According to LDA + Landauer transport, Co at the Σ3 (111)[1-10] symmetric tilt grain boundary (coherent twin) in fcc Rh (substituting for Rh, 5.33 solute atoms per nm²) (remark: the same calculation in r2SCAN missed its lab check on pure metals' clean boundaries; what a magnetic solute adds depends strongly on the functional; may not be converged) has a spin-up resistance-area product of 0.544 fΩ m² and a spin-down specific resistance of 0.309 fΩ m².
At the r2SCAN + Landauer transport level, cobalt on the Ni sublattice at the Σ3 (111)[1-10] symmetric tilt grain boundary in NiAl with the CsCl structure (GB solute coverage = 1.76 atoms nm⁻²) (remark: this method missed its lab check on pure metals' clean boundaries; what a magnetic solute adds depends strongly on the functional; the functionals differ on the solute's moment; may not be converged) shows a spin-up resistance-area product of 1.42 fΩ m² and a spin-down specific resistance of 1.66 fΩ m².
According to LDA + Landauer transport, Co at the Σ5 (001) twist grain boundary in fcc Cu (substituting for Cu, 1.56 solute atoms per nm²) (remark: the same calculation in r2SCAN missed its lab check on pure metals' clean boundaries; the functionals differ widely on the added resistance; what a magnetic solute adds depends strongly on the functional; may not be converged) has a spin-up resistance-area product of 0.328 fΩ m² and a spin-down specific resistance of 0.802 fΩ m².